Computed values

Task: estimate the r²SCAN result for a Zn atom (bonded to 4 O; 3.36 Å from the defect) at an O vacancy (charge +2; the missing O was bonded to 1 Ga and 3 Zn; nearest metals Zn at 2.1 Å, Ga at 2.3 Å, Zn at 2.5 Å, Zn at 2.7 Å and Zn at 2.9 Å) in amorphous GaZnO_x (Ga/Zn = 1/2) (remark: such values missed their lab check; a learned potential made the glass; includes a lasting rearrangement of the glass).
Answer: quadrupole coupling C_Q of ⁶⁷Zn -20.9 MHz and field-gradient asymmetry η 0.70

Task: estimate the r²SCAN result for a Zn atom (bonded to 4 O; to 3 O without the defect; 3.39 Å from the defect) at interstitial H (charge +1; as a hydroxyl; nearest metals Zn at 2.3 Å, Ga at 2.6 Å, Ga at 2.6 Å, Zn at 2.6 Å and Zn at 2.7 Å) in amorphous GaZnO_x (Ga/Zn = 1/1) (remark: such values missed their lab check; a learned potential made the glass).
Answer: quadrupole coupling C_Q of ⁶⁷Zn 44.9 MHz and field-gradient asymmetry η 0.25

Task: estimate the HSE06 on r²SCAN geometries result for a Zn atom (bonded to 4 O at 1.88 to 2.03 Å) in amorphous mixed oxide of indium, gallium and zinc in the atomic proportions 5:1:6 (sample 6, generated by quenching, no defect introduced) (remark: such values missed their lab check; a learned potential made the glass).
Answer: quadrupole coupling C_Q of ⁶⁷Zn -23.6 MHz

Task: estimate the LAK on r²SCAN geometries result for a Zn atom (bonded to 4 O; 3.60 Å from the defect) at an O vacancy with one H 2.9 Å away (charge -1; as H on metal; the missing O was bonded to 1 In and 3 Zn; the metals nearest to the vacant site are Zn at 1.5 Å, Zn at 1.6 Å, Zn at 1.9 Å, In at 2.7 Å and In at 2.9 Å) in amorphous In-Zn oxide (In:Zn = 1:2) (remark: such values missed their lab check; a learned potential made the glass; metals trap two of the electrons, and in HSE06 such forms are almost never as stable as charge +1).
Answer: quadrupole coupling C_Q of ⁶⁷Zn 13.9 MHz

Task: estimate the HSE06 on r²SCAN geometries result for a Zn atom (bonded to 4 O at 1.92 to 2.06 Å) in amorphous GaZnO_x (Ga/Zn = 1/5) (sample 7, generated by quenching, no defect introduced) (remark: such values missed their lab check; a learned potential made the glass).
Answer: quadrupole coupling C_Q of ⁶⁷Zn -13.1 MHz

Task: estimate the HSE06 on r²SCAN geometries result for a Zn atom (bonded to 5 O at 1.93 to 2.30 Å) in amorphous mixed oxide of indium, gallium and zinc in the atomic proportions 1:2:1 (sample 7, generated by quenching, no defect introduced) (remark: such values missed their lab check; a learned potential made the glass).
Answer: quadrupole coupling C_Q of ⁶⁷Zn 21.2 MHz

Task: estimate the r²SCAN result for a Zn atom (bonded to 4 O; 3.91 Å from the defect) at an O vacancy (charge 0; the missing O was bonded to 3 In and 1 Zn; nearest metals In at 2.0 Å, In at 2.1 Å, Zn at 2.5 Å, In at 2.7 Å and Zn at 2.9 Å) in amorphous In-Ga-Zn oxide (In:Ga:Zn = 3:1:1) (remark: such values missed their lab check; a learned potential made the glass; it may ionize in a larger cell).
Answer: quadrupole coupling C_Q of ⁶⁷Zn 15.3 MHz and field-gradient asymmetry η 0.64

Task: estimate the r²SCAN result for a Zn atom (bonded to 4 O; 3.92 Å from the defect) at an O vacancy with one H 2.3 Å away (charge +1; as H on metal; the missing O was bonded to 1 In, 1 Ga and 2 Zn; the metals nearest to the vacant site are Ga at 2.0 Å, Zn at 2.2 Å, Zn at 2.4 Å, In at 3.0 Å and Ga at 3.1 Å) in InGaZnO4 with an amorphous structure (remark: such values missed their lab check; a learned potential made the glass).
Answer: quadrupole coupling C_Q of ⁶⁷Zn 27.8 MHz and field-gradient asymmetry η 0.20

Q: What does HSE06 on r²SCAN geometries give for a Zn atom (bonded to 4 O; 3.63 Å from the defect) at interstitial H (charge -1; as H on metal; nearest metals Zn at 1.6 Å, Zn at 1.7 Å, Zn at 2.4 Å, Zn at 2.5 Å and In at 3.1 Å) in amorphous InZnO_x (In/Zn = 1/5) (remark: such values missed their lab check; a learned potential made the glass; usually not the lowest form at this charge)?
A: The quadrupole coupling C_Q of ⁶⁷Zn is -17.5 MHz.

Task: estimate the HSE06 on r²SCAN geometries result for a Zn atom (bonded to 4 O at 1.94 to 2.07 Å) in amorphous Ga-Zn oxide (Ga:Zn = 2:1) (defect-free, quenched sample 4) (remark: such values missed their lab check; a learned potential made the glass).
Answer: quadrupole coupling C_Q of ⁶⁷Zn 25.6 MHz

Q: What does r²SCAN give for a Zn atom (bonded to 4 O; 2.52 Å from the defect) at interstitial H (charge -1; as a hydroxyl; nearest metals Zn at 2.4 Å, Zn at 2.4 Å, Zn at 2.5 Å, Zn at 2.8 Å and In at 2.9 Å) in amorphous mixed oxide of indium, gallium and zinc in the atomic proportions 1:1:2 (remark: such values missed their lab check; a learned potential made the glass; it may ionize in a larger cell; metals trap two of the electrons, and in HSE06 such forms are almost never as stable as charge +1; includes a lasting rearrangement of the glass; the sign means little, as η is near 1)?
A: The quadrupole coupling C_Q of ⁶⁷Zn is -17.8 MHz and the field-gradient asymmetry η is 0.91.

Task: estimate the r²SCAN result for a Zn atom (bonded to 4 O; 2.67 Å from the defect) at interstitial H (charge -1; as H on metal; nearest metals Zn at 1.6 Å, Zn at 1.7 Å, Zn at 2.7 Å, In at 2.9 Å and Zn at 3.2 Å) in amorphous InZnO_x (In/Zn = 1/3) (remark: such values missed their lab check; a learned potential made the glass; usually not the lowest form at this charge; includes a lasting rearrangement of the glass).
Answer: quadrupole coupling C_Q of ⁶⁷Zn -7.9 MHz and field-gradient asymmetry η 0.71

Task: estimate the r²SCAN result for a Zn atom (bonded to 4 O; 2.87 Å from the defect) at interstitial H (charge -1; as H on metal; nearest metals Zn at 1.7 Å, In at 1.9 Å, Zn at 2.9 Å, Zn at 3.3 Å and Zn at 3.4 Å) in amorphous InZnO_x (In/Zn = 1/1) (remark: such values missed their lab check; a learned potential made the glass; usually not the lowest form at this charge; includes a lasting rearrangement of the glass).
Answer: quadrupole coupling C_Q of ⁶⁷Zn -19.1 MHz and field-gradient asymmetry η 0.37

Q: What does HSE06 on r²SCAN geometries give for a Zn atom (bonded to 4 O; 3.29 Å from the defect) at an O vacancy holding one H (charge +1; as H on metal; the missing O was bonded to 2 Ga and 1 Zn; nearest metals Ga at 1.7 Å, Zn at 2.1 Å, Ga at 2.8 Å, Zn at 2.9 Å and In at 3.4 Å) in amorphous mixed oxide of indium, gallium and zinc in the atomic proportions 2:1:2 (remark: such values missed their lab check; a learned potential made the glass; includes a lasting rearrangement of the glass)?
A: The quadrupole coupling C_Q of ⁶⁷Zn is 28.3 MHz.

Q: What does r²SCAN give for a Zn atom (neighbours O at 1.95, 1.98 and 2.12 Å; H at 1.57 Å; nearest metal Zn at 2.58 Å; 1.57 Å from the defect) at interstitial H (charge -1; as H on metal; nearest metals Zn at 1.6 Å, Zn at 1.8 Å, Zn at 2.6 Å, Ga at 2.9 Å and Ga at 3.4 Å) in amorphous mixed oxide of indium, gallium and zinc in the atomic proportions 1:3:6 (remark: such values missed their lab check; a learned potential made the glass; usually not the lowest form at this charge; includes a lasting rearrangement of the glass)?
A: The quadrupole coupling C_Q of ⁶⁷Zn is -24.5 MHz and the field-gradient asymmetry η is 0.83.

Q: What does HSE06 on r²SCAN geometries give for a Zn atom (bonded to 4 O; 3.77 Å from the defect) at an O vacancy with one H 3.7 Å away (charge +1; as H on metal; the missing O was bonded to 3 In and 2 Zn; the metals nearest to the vacant site are Zn at 2.2 Å, In at 2.2 Å, In at 2.3 Å, In at 2.5 Å and Zn at 2.5 Å) in amorphous mixed oxide of indium, gallium and zinc in the atomic proportions 2:1:3 (remark: such values missed their lab check; a learned potential made the glass)?
A: The quadrupole coupling C_Q of ⁶⁷Zn is -18.3 MHz.